## MgCoS2 (space group R3m)
r²SCAN+rVV10 results
density: 3.02 g/cm^3
decomposition energy (negative if stable): 94 meV per atom
E_coh per atom: 4.24 eV per atom

## Zr3O (space group R-3m)
PBEsol results
density: 6.84 g/cm^3
decomposition energy (negative if stable): 60 meV per atom
density of states at the Fermi level: 0.72 per eV per atom

## Ti5Te6 (space group C2/m)
r²SCAN+rVV10 results
density: 6.27 g/cm^3
decomposition energy (negative if stable): 24 meV per atom
E_coh per atom: 4.44 eV per atom
density of states at the Fermi level: 0.60 per eV per atom

## VWN3 (space group Pca21)
r²SCAN results
density: 9.55 g/cm^3
E_coh per atom: 6.13 eV per atom

## BiRu2O5 (space group P2/m)
r²SCAN+rVV10 results
density: 8.49 g/cm^3
decomposition energy (negative if stable): 103 meV per atom
E_coh per atom: 4.90 eV per atom
density of states at the Fermi level: 0.24 per eV per atom

## AuCrSnTe5 (space group Cm)
r²SCAN+rVV10 results
density: 6.79 g/cm^3
decomposition energy (negative if stable): 40 meV per atom
E_coh per atom: 3.16 eV per atom

## Li7Au3Bi6 (space group I-43d)
r²SCAN results
density: 8.88 g/cm^3
decomposition energy (negative if stable): 141 meV per atom
E_coh per atom: 2.48 eV per atom
density of states at the Fermi level: 0.40 per eV per atom

## RuWO4 (space group Cmm2)
r²SCAN+rVV10 results
density: 8.91 g/cm^3
E_coh per atom: 6.22 eV per atom